Relaxed structures from a DFT study of the reaction SiH2Cl2* → SiHCl2* + H* on Si-terminated NiSi2(111) precovered with 5.2 CH2CHCH2 per nm²

They can include metastable forms and reference structures, such as a clean host or a free molecule. Learned potentials proposed many of the starting structures, and made any amorphous part.

A slab (C18H30Ni36Si72), relaxed in rev-vdW-DF2 with the first 54 atoms held:
156
Lattice="11.5344 0 0 -5.7672 9.9891 0 0 0 30" pbc="T T F"
Si 0 2.22 6
Si 3.845 2.22 6
Si 7.69 2.22 6
Si -1.922 5.55 6
Si 1.922 5.55 6
Si 5.767 5.55 6
Si -3.845 8.879 6
Si 0 8.879 6
Si 3.845 8.879 6
Ni 1.922 1.11 6.785
Ni 5.767 1.11 6.785
Ni 9.612 1.11 6.785
Ni 0 4.44 6.785
Ni 3.845 4.44 6.785
Ni 7.69 4.44 6.785
Ni -1.922 7.769 6.785
Ni 1.922 7.769 6.785
Ni 5.767 7.769 6.785
Si 0 0 7.57
Si 3.845 0 7.57
Si 7.69 0 7.57
Si -1.922 3.33 7.57
Si 1.922 3.33 7.57
Si 5.767 3.33 7.57
Si -3.845 6.659 7.57
Si 0 6.659 7.57
Si 3.845 6.659 7.57
Si 1.922 1.11 9.139
Si 5.767 1.11 9.139
Si 9.612 1.11 9.139
Si 0 4.44 9.139
Si 3.845 4.44 9.139
Si 7.69 4.44 9.139
Si -1.922 7.769 9.139
Si 1.922 7.769 9.139
Si 5.767 7.769 9.139
Ni 0 0 9.924
Ni 3.845 0 9.924
Ni 7.69 0 9.924
Ni -1.922 3.33 9.924
Ni 1.922 3.33 9.924
Ni 5.767 3.33 9.924
Ni -3.845 6.659 9.924
Ni 0 6.659 9.924
Ni 3.845 6.659 9.924
Si 0 2.22 10.709
Si 3.845 2.22 10.709
Si 7.69 2.22 10.709
Si -1.922 5.55 10.709
Si 1.922 5.55 10.709
Si 5.767 5.55 10.709
Si -3.845 8.879 10.709
Si 0 8.879 10.709
Si 3.845 8.879 10.709
Si -1.896 3.329 12.29
Si 1.956 3.32 12.288
Si 5.788 3.331 12.294
Si -3.812 6.649 12.299
Si 0.027 6.645 12.297
Si 3.873 6.634 12.278
Si -5.73 9.966 12.28
Si -1.887 9.981 12.303
Si 1.935 9.978 12.286
Ni 0.029 2.198 13.015
Ni 3.875 2.227 13.049
Ni 7.709 2.221 13.029
Ni -1.894 5.531 13.049
Ni 1.96 5.532 13.027
Ni 5.798 5.543 13.048
Ni 3.866 8.853 13.01
Ni -3.81 8.873 13.053
Ni 0.039 8.864 13.061
Si 9.63 1.088 13.72
Si 1.966 1.108 13.839
Si 5.777 1.106 13.812
Si 0.047 4.428 13.822
Si 1.952 7.728 13.837
Si -1.887 7.751 13.813
Si 5.795 7.766 13.817
Si 3.87 4.437 13.882
Si 7.716 4.432 13.856
Si 0.03 2.174 15.39
Si 3.865 8.872 15.407
Si 7.727 2.2 15.472
Si 3.877 2.251 15.527
Si -1.856 5.499 15.525
Si 1.975 5.479 15.487
Si 5.844 5.559 15.473
Si 0.049 8.84 15.55
Si -3.771 8.869 15.507
Ni 9.628 1.082 15.949
Ni 1.965 1.121 16.108
Ni 5.815 1.077 16.052
Ni 0.068 4.356 16.075
Ni 7.732 4.413 16.132
Ni -1.862 7.711 16.057
Ni 1.967 7.731 16.089
Ni 5.808 7.791 16.08
Ni 3.962 4.494 16.177
Si 3.894 6.738 16.842
Si 0.01 0.029 16.864
Si -1.862 3.264 16.871
Si 5.843 3.256 16.918
Si -3.808 6.652 16.929
Si -1.91 9.97 16.934
Si 7.75 0.004 16.954
Si 0.068 6.555 16.967
Si 1.27 2.861 17.562
C 3.874 4.26 18.259
C 4.993 3.295 18.623
C -0.178 0.587 18.684
C -1.42 2.88 18.68
C 2.466 3.886 18.672
H 4.136 5.234 18.7
C -0.081 2.124 18.806
H 4.618 2.287 18.831
H 1.887 4.81 18.815
C -3.834 7.002 18.834
C 0.286 6.744 18.903
H -4.091 8.069 18.925
C 2.014 9.657 18.893
C -1.708 9.796 18.86
H 5.059 0.244 19.011
H 2.794 8.878 18.964
H 1.054 9.143 19.019
H 10.415 0.185 19.088
H 1.374 6.772 19.079
H -2.786 6.885 19.146
H -0.07 7.773 19.054
H -1.619 8.722 19.069
H 0.641 0.117 19.248
H 9.273 2.357 19.152
H -1.33 3.854 19.178
H 5.615 3.616 19.471
H 2.76 1.43 19.611
H 2.48 3.39 19.665
C 6.809 6.158 19.661
C 3.094 0.411 19.819
H 0.327 2.356 19.812
H 7.124 5.116 19.794
H -1.468 5.759 19.823
C -0.384 5.881 19.913
C 7.952 0.659 19.992
H 5.33 7.613 20.119
C 5.668 6.579 20.226
H 8.984 0.868 20.283
H 5.926 1.07 20.556
C 6.99 1.244 20.719
H 5.049 5.912 20.83
C -3.13 9.79 20.919
C 0.226 5.301 20.954
H 1.302 5.4 21.116
H -2.834 8.769 21.177
H 7.249 1.917 21.538
H 1.946 0.301 21.599
H -0.333 4.711 21.682
